formula  space group  system  functional  remark  result
TiFe2In  Fm-3m, cubic  -  r2SCAN  doubtful  theoretical E_g 0.0 eV
Ni3In  Pm-3m, cubic  uniaxial strain ∥ [001]: +2.4%, transverse dimensions constant  LDA  -  magnetic moment per atom 0.2 μ_B/atom